Simulation summary

## low-cristobalite SiO2(101) with 4.9 NH2 per square nanometre, etch step (*O)3SiF + HF(g) → (*O)2SiF2 + *OH (HF breaking the Si-O back bond, with a neighbouring group of the surface as the proton's relay), supercell cross-section 1.63 nm²
HSE06-D3(BJ)//r²SCAN+rVV10 with a ωB97M-V cluster correction results
remark: not checked against measurements; the surface is metastable, as it has a lower form
adsorption energy ΔE_ads of the unreacted species (more negative = more strongly bound): -0.63 eV
energy of the product state with respect to the non-interacting reactants: -0.31 eV

## Si(111), with one H on each top Si atom, reaction Si-H* + Ta(NMe2)5 → Si-Ta(NMe2)4* + HNMe2 (ligand exchange on a hydrogen-ended surface), 1.15 nm² cell
RPBE//r²SCAN+rVV10 results
remark: not checked against measurements
binding energy of the reactant to the surface (negative if bound): 0.46 eV
E_rxn (non-interacting reactants to non-interacting products): 1.37 eV
reaction energy from separated reactants to separated products at the most favorable site found: 1.32 eV
reaction energy from isolated reactants to adsorbed products (before desorption): 1.51 eV
energy of desorption of the volatile reaction product: -0.14 eV

## Ge(111) with a full layer of H, one on each top Ge atom, etch step Br2(g) → Br (on a further Ge) + Br (on the site's own Ge), with the surface's Ge-Ge and Ge-Ge (the named bond) parted (the first reaction of Br2 near the Ge-Ge back bond of (*Ge)2GeBr2; once the site has reacted with 1 HBr), 1.25 nm^2 surface supercell
r²SCAN+rVV10 results
remark: not checked against measurements
adsorption energy E_ads prior to reaction, with negative values for exothermic adsorption: -0.48 eV
reaction energy ΔE_r from the isolated reactants to the product: -0.12 eV